Q: What does r2SCAN+rVV10 give for methylsilane adsorbed on Ge(100)-(2×1) with H-Ge-Ge-H surface dimers (one H per dimer atom) (1.28 nm² cell) (remark: not checked against measurements)?
A: The molecular adsorption energy (negative if bound) is -0.25 eV.

Task: estimate the PBEsol result for perovskite BaTiO3 with 7 Zr for Ti in 8 formula units (one quasi-random cell, stress-free, space group P1, pseudocubic axes a ≤ b ≤ c) (remark: the same calculation in PBEsol on the r2SCAN+rVV10 structure missed its lab check).
Answer: ε_∞,aa 5.10, optical dielectric constant along the b axis 5.10 and high-frequency relative permittivity parallel to the c axis 5.10

Q: What does r2SCAN+rVV10 on rescaled rev-vdW-DF2 geometries give for Ge_Zr in ZrSi2(021) (Si-terminated, site depth 4.6 Å) (axes c < a < b) (remark: the same calculation in rev-vdW-DF2 missed its lab check on pure metals; metastable, as a structure with a displaced host atom lies lower)?
A: The Ge-for-Zr substitution energy vs. solid germanium and zirconium is 5.04 eV.

Q: What does r²SCAN give for Ag on Si's site in NiSi (space group Pnma) (remark: not checked against measurements)?
A: The dissolution energy of Ag with elemental bulk Ag and Si as reference states is 1.82 eV.

Q: What does HSE06 give for a copper substitutional on titanium in anatase titanium(IV) oxide (space group I4_1/amd) (charge +1, spin 2, about Cs symmetry, nucleus: Ti with 6 O at 1.84 to 2.28 Å, 3.32 Å from the atom with the most spin) (remark: hardly checked against measurements for such a metal; a lower, rearranged state exists)?
A: The smallest-magnitude principal value of the ⁴⁷Ti hyperfine tensor is 1.61 MHz, the ⁴⁷Ti principal hyperfine coupling constant (intermediate in magnitude) is 1.74 MHz, the ⁴⁷Ti principal hyperfine coupling constant (largest in magnitude) is 1.88 MHz and the core-polarization (CP) term of the ⁴⁷Ti contact hyperfine interaction is -0.47 MHz.

Q: What does transition-state theory on r2SCAN+rVV10 give for the reaction HfCl4 → HfCl3* + Cl* on bare Ir(111) (1.02 nm² cell, gas at 10 Pa) (remark: this method missed its lab check on sticking probabilities; the product can fall back, so it assumes a further step that takes 1 s)?
A: The log10 of the net rate per site in s⁻¹ at 150 °C, for this reaction in the absence of competing ones is -3.9, the log10 of the net rate per site in s⁻¹ at 250 °C, for this reaction in the absence of competing ones is -3.0, the log10 of the net rate per site in s⁻¹ at 350 °C, for this reaction in the absence of competing ones is -2.4 and the log10 of the net rate per site in s⁻¹ at 450 °C, for this reaction in the absence of competing ones is -1.9.

Task: estimate the LC-ωPBE-D3(BJ)/SMD//B3LYP-D4 result for the aqueous cleavage of the Ga-O bond of Ga(OH)F(H2O)-OGa(OH)2(H2O) (a cluster model of Ga2O3) by water (3 further explicit waters, in pure water, hydrolysis) (remark: this method missed its lab check; includes the metal's uptake of water; the metal may hold too few waters; forms with a further bridge, which can be much lower, were left out).
Answer: free energy of the pre-reaction complex with respect to the isolated reactants at 25 °C -9.1 kJ mol⁻¹, ΔG(separated reactants → TS) at 25 °C for Ga–O rupture 21.4 kJ mol⁻¹ and ΔG_PC relative to isolated reactants (T = 25 °C) 0.1 kJ mol⁻¹

Q: What does PBE0-D3(BJ)//ωB97X-D3(BJ) give for gaseous Ta(NtBu)(OH) (name: (tert-butylimido)(hydroxo)tantalum) (remark: not checked against measurements)?
A: The IP_vert is 6.62 eV, the adiabatic IP is 6.49 eV, the electron affinity (vertical) is 0.64 eV, the EA_ad is 0.82 eV and the first VDE of the corresponding monoanion is 1.32 eV.

Task: estimate the RPBE//rev-vdW-DF2 result for cleavage of iodine from surface-bound SiICH3, with SiCH3 and I both staying adsorbed, on NbSi2(10-12) terminated by silicon.
Answer: activation energy from the adsorbed reactant 0.01 eV

Q: What does r2SCAN + T-matrix and Boltzmann transport give for Pt on C's site in 3C-SiC (space group F-43m) (charge +1, 1 unpaired electron, no free-carrier scattering) (remark: this method missed its lab check on dopants that give free carriers; the defect's scattering is probably a little low; leaves out scattering by the defect's spin or reorientation)?
A: The κ_L at 300 K with 1 × 10¹⁷ defects/cm³ is 501 W/mK, the phonon heat conductivity for 1 × 10¹⁸ defects per cubic centimetre at 300 K is 476 W/mK, the κ_lat(300 K) at a defect concentration of 1×10¹⁹ cm⁻³ is 365 W/mK and the phonon thermal conductivity at 300 K and a defect density of 1 × 10²⁰ cm⁻³ is 154 W/mK.

Task: estimate the harmonic transition-state theory on optB88-vdW//rev-vdW-DF2 result for the decomposition of surface-bound MoOF3 to surface-bound MoF3 and oxygen adatom on Mo(321) (remark: the same calculation in rev-vdW-DF2 missed its lab check on barriers).
Answer: decadic logarithm of the forward rate coefficient in s⁻¹ at 200 °C 6.7, decadic logarithm of the forward rate coefficient in s⁻¹ at 300 °C 7.8, decadic logarithm of the forward rate coefficient in s⁻¹ at 400 °C 8.6 and lg(k_rev/s⁻¹) at 300 °C, site-normalised, unit coverages 5.3

Q: What does PBEsol give for a suspended (110)-oriented film, 1.2 nm in thickness, of cobalt monoaluminide (space group Pm-3m) (6 atomic layers, with 8.9 Cl atoms/nm² adsorbed in an ordered layer on the top face) (remark: this method missed its lab check on elements' work functions)?
A: The electron work function W, mean of the top and bottom sides is 4.96 eV.

Task: estimate the ωB97M-V//r2SCAN+rVV10 result for aniline adsorbed on NH2/NH-terminated amorphous Si3N4 (4.3 NH2/nm², 4.3 NH/nm²) (1.16 nm² cell) (remark: not checked against measurements; one patch of a glass that a learned potential made; the reference surface relaxed to a lower form; the slab has a lower form).
Answer: molecular adsorption energy (negative if bound) -0.91 eV

Q: What does scalar-relativistic r2SCAN give for an isolated pair of neutral Br and Bi atoms (lowest electronic state found, relative to the separate atoms) (remark: not checked against measurements; lacks spin-orbit coupling, which matters here)?
A: The two-body interaction energy at 1.8 Å separation is 8.057 eV, the two-body interaction energy at 2 Å separation is 1.494 eV, the two-body interaction energy at 2.2 Å separation is -1.436 eV and the two-body interaction energy at 2.4 Å separation is -2.557 eV.

Q: What does PBEsol ΔSCF on r2SCAN+rVV10 geometries give for a C atom (bonded to H, 2 C and Ru, and to 3 Ru of the surface) of intact adsorbed Ru(EtCp)2 on bare Ru(0001) (coverage 0.99 per nm²) (remark: its lab check passed, but had no case like this; at best metastable, as a reacted form is lower)?
A: The binding energy E_b of the carbon 1s level with respect to the Fermi energy after calibration to one experimental line is 285.70 eV.

Q: What does r²SCAN give for an O atom (bonded to 2 Ga and 2 Zn; 2.49 Å from the defect) at an O vacancy holding one H (charge +1; as H on metal; the missing O was bonded to 2 Ga and 2 Zn; nearest metals Ga at 1.8 Å, Ga at 2.3 Å, Zn at 2.3 Å, Zn at 2.5 Å and Zn at 3.2 Å) in amorphous In-Ga-Zn oxide (In:Ga:Zn = 1:3:6) (remark: not checked against measurements; a learned potential made the glass; without the cell's charged background, about 0.2 eV higher per unit of positive charge; with the core hole its sign may differ)?
A: The initial-state O 1s core-level shift (CLS) from the mean O binding energy in the defect-free film is 0.75 eV and the defect-induced initial-state shift in the O 1s binding energy of the same atom is 0.36 eV.

Task: estimate the HSE06 on r2SCAN geometries result for an H atom (neighbours Zn at 1.57 Å (which has 3 O); nearest O at 2.65 and 2.70 Å) with the most spin in its sphere at interstitial H (charge 0; as H on metal; nearest metals Zn at 1.6 Å, Ga at 3.5 Å, Ga at 4.1 Å, Ga at 4.2 Å and In at 4.4 Å) in low-density a-InGaZnO4 (ρ = 4.75 g/cm³) (remark: a learned potential made the glass; this form is never the stable one in HSE06).
Answer: s-projected atomic spin population (PAW sphere) 0.211 electrons

Task: estimate the ωB97M-V/C-PCM//B3LYP-D4 result for the aqueous oxidation of the Si-H bond of Si(OSiH3)(SiH3)2-H (a cluster model of silicon's native oxide) by peracetic acid (3 further explicit waters, etchant at 1 mol/L, an alternative to the lowest path found, one-step oxidation) (remark: this method missed its lab check; probably too high, as this functional overestimates saddles with a long O-O bond).
Answer: Gibbs free energy of activation ΔG‡ at 25 °C for the greatest climb from the reactants or any previously reached minimum 145.6 kJ mol⁻¹

Task: estimate the HSE06 on r2SCAN geometries result for an O atom (bonded to 2 Ga and 1 Zn; 2.90 Å from the defect) at an O vacancy (charge 0; the missing O was bonded to 2 In and 2 Zn; nearest metals Zn at 1.6 Å, Zn at 1.9 Å, In at 2.1 Å, In at 2.5 Å and Ga at 3.4 Å) in a-In–Ga–Zn–O with cation ratio In:Ga:Zn = 2:1:1 (remark: such values missed their lab check; a learned potential made the glass).
Answer: ¹⁷O NMR quadrupolar coupling parameter C_Q 4.35 MHz

Q: What does r2SCAN ΔSCF on r2SCAN+rVV10 geometries give for a Ta atom (bonded to 5 F) of gaseous tantalum pentafluoride (TaF5) (isolated molecule) (remark: its lab check passed, but lacked some of these elements; less sure for a transition metal in a compound)?
A: The Ta 4f7/2 chemical shift referenced to the tantalum atom bonded to 5 Cl in the free TaCl5 molecule is 2.13 eV, the Ta 4f7/2 binding-energy shift excluding final-state relaxation, relative to Ta coordinated to 5 Cl in gaseous TaCl5 is 0.57 eV and the final-state component ΔE_final of the Ta 4f7/2 shift from Ta bonded to 5 Cl in TaCl5 gas is 1.56 eV.

Q: What does optB88-vdW on rev-vdW-DF2 geometries give for an ordered monolayer of the alkyne C6H10 (R-C≡CH → RCC* + ½ H2, R = butyl) on clean (100) facet of TiN (3.2 molecules per nm², 2 per cell) (remark: not checked against measurements; noisy by about 0.05 eV)?
A: The work function of the surface without the monolayer is 3.19 eV.

Task: estimate the LAK with a full core hole on r2SCAN geometries result for an O atom (neighbours Zn at 1.98 Å (which has 5 O), In at 2.13 Å (4 O), In at 2.16 Å (6 O), In at 2.22 Å (6 O); 2.96 Å from the defect) at an O vacancy (charge 0; the missing O was bonded to 2 In, 1 Ga and 1 Zn; nearest metals Ga at 1.3 Å, In at 2.0 Å, In at 2.4 Å, Zn at 2.5 Å and In at 3.5 Å) in a-In–Ga–Zn–O with cation ratio In:Ga:Zn = 4:1:1 (remark: such values missed their lab check; a learned potential made the glass).
Answer: defect-induced shift of the same atom's O K-edge onset -0.63 eV and shift in the center of gravity of the O K-edge absorption relative to the same atom without the defect 0.18 eV

Task: estimate the r²SCAN result for a silicon substitutional on nitrogen in wurtzite gallium mononitride (net spin 1 μB at charge +2 and 2 μB at charge +1, in a metastable form at charge +1) (remark: it has rearranged away from the named sites; one charge is never the lowest (negative U); the same atoms are lower as another defect).
Answer: mass-weighted displacement ΔQ between charge states +2 and +1 2.74 amu^½ Å and largest atomic displacement between the +2 and +1 charge states 0.28 Å

Q: What does r2SCAN-D4//ωB97X-D3(BJ) give for the gas-phase dissociative electron attachment e⁻ + BHEt → BH + C2H5⁻ (remark: not checked against measurements)?
A: The 0 K thermochemical threshold energy is 4.16 eV.